DFT results

| crystal | system | functional | remark | result |
|---|---|---|---|---|
| methylated a-SiO2 slab modeling SiOCH, bearing 2.8 Si-CH3 groups and 1.4 OH groups per nm² | reaction O-H* + WF6 → O-WF5* + HF, in-plane cell area 1.45 nm² | ωB97M-V//r2SCAN+rVV10 | r2SCAN+rVV10 missed its lab check on barriers; one patch of a glass that a learned potential made; the slab may have a lower form | ΔE‡ (from the adsorbed state) 0.93 eV; transition-state level, with the zero of energy at the separated reactants 0.43 eV |
| bare (110) face of tungsten | reaction RuCp2 → C10H9Ru* + H* (by C-H scission; RuCp2 = bis(cyclopentadienyl)ruthenium), in-plane cell area 1.13 nm² | r2SCAN+rVV10 | this method missed its lab check on barriers; crowded by its periodic images; the adsorbed molecule has a nearly broken bond | ΔE‡ (from the adsorbed state) 0.07 eV |
| amorphous Ta2O5 with 4.7 OH per nm² | reaction aniline → NHPh* + H* (by N-H scission), 1.27 nm² cell | rev-vdW-DF2//r2SCAN+rVV10 | r2SCAN+rVV10 missed its lab check on barriers; one patch of a glass that a learned potential made; the slab has a lower form | ΔE‡ (from the adsorbed state) 1.36 eV; transition-state level, with the zero of energy at the separated reactants 0.01 eV |
| a-TiO2 slab with 4.1 OH per nm² following Mo(CO)6 → Mo(CO)5(ads) + CO(g) | reaction Mo(CO)5* + H2 → Mo(CO)5(H2) (which leaves the surface), in-plane cell area 1.46 nm² | optB88-vdW//r2SCAN+rVV10 | not checked against measurements; one patch of a glass that a learned potential made | ΔE‡ (from the adsorbed state) 0.72 eV; transition-state level, with the zero of energy at the separated reactants 0.63 eV; energy of the adsorbed products relative to the separated reactants 0.13 eV; overall energy change of reaction from isolated reactants to isolated products 0.92 eV; by-product desorption energy 0.80 eV |
| chlorine-covered silicon (001) 2×1 surface | reaction PH3(g) + Cl* → PH2* + HCl(g) (exchange with a surface group; the two bonds swap partners) at a surface Si atom, in-plane supercell area 2.36 nm² | r2SCAN+rVV10 | not checked against measurements | transition-state energy relative to the adsorbed state 0.94 eV; ΔE‡ measured from the infinitely separated reactants 0.82 eV; reverse barrier from an intermediate 0.12 eV |
| H-terminated Ge(100)-(2×1) (one H per dimer atom) | etch step (*Ge)2(*GeH)GeH + CF2(g) → (*Ge)2GeH-CF2-*GeH (CF2 inserting into the Ge-Ge dimer bond), A_cell = 1.28 nm² | HSE06-D3(BJ)//r2SCAN+rVV10 with a ωB97M-V cluster correction | r2SCAN+rVV10 missed its lab check on barriers | intrinsic activation barrier (referenced to the adsorbed reactants) 1.11 eV; transition-state energy minus the sum of the isolated reactant energies 0.95 eV; E_a (reverse) 2.89 eV; overall energy barrier (largest rise from any state to a later one) 1.11 eV |
| otherwise H-covered Si(110) | reaction Cl* + H* → HCl(g) (recombinative desorption) at two bonded surface atoms (Si-Cl and Ge-H), 1.25 nm² cell | rev-vdW-DF2//r2SCAN+rVV10 | r2SCAN+rVV10 missed its lab check on barriers | activation energy E_a 2.18 eV; E_a,rev (from adsorbed products) 0.07 eV; ΔE‡_overall, largest rise from any state to a subsequent one, desorption step included 2.36 eV |
| borophosphosilicate glass (BPSG) with 3 B and 2 P atoms per 14 Si atoms (Si28B6P4O75 cell) | reaction Si-O + NH3 → Si-NH2 + H-O of one molecule with one Si-O bond, at the bond with the lowest TS energy found | r2SCAN on r2SCAN+rVV10 geometries | barely checked against measurements; the glass is a bond-switching model; probably about 0.2 eV too low, to judge by coupled cluster on molecules | activation energy E_a from the lowest-energy pre-reaction state at the bond 0.64 eV |
| a-Si3N4 (4.3 F nm⁻², 4.3 NH nm⁻²) | etch step (*N)SiF3 + COF2(g) → *N(COF) + SiF4(g) (COF2 breaking the last Si-N back bond; once the site has reacted with 2 HF), surface Si with pre-reaction bonds to F of 1.57, 1.58 and 1.58 Å and to N of 1.67 Å, of which the 1.67 Å one breaks, lateral cell area 1.16 nm² | r2SCAN+rVV10 | this method missed its lab check on barriers; its edge-sharing tetrahedra may be unusually reactive; one patch of a glass that a learned potential made; one site of one small amorphous model; the surface is metastable, as it has a lower form | intrinsic activation barrier (referenced to the adsorbed reactants) 2.02 eV; transition-state energy minus the sum of the isolated reactant energies 1.55 eV; E_a,rev (from adsorbed products) 2.92 eV |
| amorphous Si2N2O with 1.7 NH2, 3.4 OH and 3.4 NH per nm² | reaction O-H* + SiH3Me → O-SiH2Me* + H2 (SiH3Me = methylsilane), 1.18 nm² cell | ωB97M-V//r2SCAN+rVV10 | r2SCAN+rVV10 missed its lab check on barriers; its edge-sharing tetrahedra may be unusually reactive; one patch of a glass that a learned potential made; the slab has a lower form | ΔE‡ (from the adsorbed state) 1.51 eV; transition-state level, with the zero of energy at the separated reactants 1.07 eV |
| bilayer-stepped 4H-SiC(000-1), otherwise H-saturated | reaction SiH3CH3(g) → SiH2CH3* + H* (dissociative adsorption; SiH2CH3 goes to the C atom and H to the Si atom) at an atom of a step's edge and the lower terrace's nearest (bare Si and bare C), in-plane supercell area 2.62 nm² | RPBE//r2SCAN+rVV10 | r2SCAN+rVV10 missed its lab check on barriers; a barrierless path may exist; a lower path may exist; the saddle may be that of another motion | transition-state energy relative to the adsorbed state 0.04 eV; ΔE‡ measured from the infinitely separated reactants 0.11 eV; energy barrier of the reverse step 1.64 eV; overall energy barrier (largest rise from any state to a later one) 0.11 eV |
| hydrogen-terminated Si(001)-2×1 surface, in-plane strain −3.0% (positive = tensile) | reaction Sn (second layer) + Si (top layer) → Sn (top layer) + Si (second layer) (direct exchange between the top two layers; the two bonded atoms swap places directly, with no adatom or vacancy to help), in-plane supercell area 2.22 nm² | RPBE//r2SCAN+rVV10 | not checked against measurements | activation energy E_a 2.15 eV; energy barrier of the reverse step 2.28 eV |
| NH-terminated TiN(111) (a full NH monolayer on the sites of the next N layer) | reaction N-H* + MoO2Cl2 → N-MoOCl2(OH)*, in-plane cell area 0.93 nm² | rev-vdW-DF2//r2SCAN+rVV10 | r2SCAN+rVV10 missed its lab check on barriers; crowded by its periodic images; the adsorbed molecule is an ion | ΔE‡ (from the adsorbed state) 0.83 eV |
| amorphous Al2O3 surface with an OH density of 7.2 nm⁻² | reaction PH3 → PH2* + H* (with the H going to the surface's O), in-plane cell area 1.11 nm² | HSE06-D3(BJ)//r2SCAN+rVV10 | r2SCAN+rVV10 missed its lab check on barriers; includes a surface proton's move; one patch of a glass that a learned potential made; other bonds change too; the slab has a lower form | ΔE‡ (from the adsorbed state) 1.35 eV |
| Cu2O(100) with 5.6 bridging OH/nm² (model of native copper oxide) | reaction RuCp2 → Ru(C5H5)* + C5H5* (RuCp2 = bis(cyclopentadienyl)ruthenium), in-plane cell area 1.43 nm² | rev-vdW-DF2//r2SCAN+rVV10 | r2SCAN+rVV10 missed its lab check on barriers | ΔE‡ (from the adsorbed state) 2.73 eV; transition-state level, with the zero of energy at the separated reactants 2.07 eV |
| bare (100) face of copper | reaction H2 → H* + H*, in-plane cell area 1.01 nm² | optB88-vdW//r2SCAN+rVV10 | r2SCAN+rVV10 missed its lab check on barriers | ΔE‡ (from the adsorbed state) 0.46 eV; transition-state level, with the zero of energy at the separated reactants 0.54 eV |